Formula; Symmetry; Case; Method; Result
SrW2Se6; C2/m; -; HSEsol; computed bandgap 0.94 eV
CoFeTi2; P4/mmm, No. 123; at the lattice parameters of Ti2FeIr; WC; "DOS within ~0.2 eV of E_F 0.719 states/eV per atom; average v_F 2.996 10⁵ m/s; spin polarisation in the vicinity of the Fermi level 47.93 %; largest atomic spin magnetic moment 0.936 μB"